ωB97X-D3(BJ) run on homogeneous gas reaction in which Ta(CH3O)5 and Al(CH3)3 swap ligands to yield Ta(CH3O)4(CH3) and Al(CH3O)(CH3)2 finished: Ta–O interatomic distance for the bond that reacts in the first reactant = 1.92 Å, Mayer bond order of the reacting Ta-O bond in the first reactant = 1.05, Ta Hirshfeld charge (first reactant) = 0.87 e, separation between the Al and C atoms of the second reactant's reacting bond = 1.96 Å, Mayer bond index for the Al-C bond that reacts in the second reactant = 1.05, Hirshfeld partial charge on the Al atom of the second reactant = 0.59 e